Computed values

Formula & Space group & Case & Functional & Result & observed \\
\hline
TiVCoAl & - & film with its surfaces parallel to the (110) planes, ~8 Å thick & PBEsol+DMFT & theoretical bandgap 0.00 eV & - \\
UBiTe (100) & P4/nmm & 10.9 Å slab & HSE06 & magnetic moment per atom 0.87 μB per atom & - \\
PbTe & P63/mmc & (11-20) surface, 9.0 Å film & HSE06 & theoretical smallest valence-to-conduction band gap at the same k-point 1.552 eV & bulk PbTe (rocksalt, Fm-3m): smallest direct gap = 0.32 eV (300 K) \\
Cr₁₂IrRh₃ & Fm-3 & - & SevenNet-l3i5 (machine-learned potential) & bulk elastic modulus 254 GPa & - \\